Task: estimate the PBEsol result for Si diffusion in bulk hcp Ru (remark: the same calculation in r2SCAN missed its lab check).
Answer: energy of the substitutional Si above the most stable state of Si there 0.00 eV and energy of the pair of substitutional Si and a vacancy on Ru sites above the most stable state of Si there 2.74 eV

Task: estimate the r2SCAN result for Si diffusion along the Σ7 (321)[-111] symmetric tilt grain boundary in bcc Mo (remark: this method missed its lab check).
Answer: energy of the substitutional Si above the most stable state of Si there 0.00 eV, energy of the pair of substitutional Si and a vacancy on Mo sites above the most stable state of Si there 1.28 eV and energy of the Si interstitial or interstitialcy above the most stable state of Si there 0.86 eV

Q: What does r2SCAN give for Si diffusion along the coincidence interface of W(001) with TiN(001) (matched at 8:9 surface cells, rotated by 45°, TiN strained by -0.2% and -0.2%) (remark: this method missed its lab check; an idealized interface)?
A: The energy of the substitutional Si above the most stable state of Si there is 0.09 eV, the energy of the pair of substitutional Si and a vacancy on W sites above the most stable state of Si there is 0.75 eV and the energy of the Si interstitial or interstitialcy above the most stable state of Si there is 0.00 eV.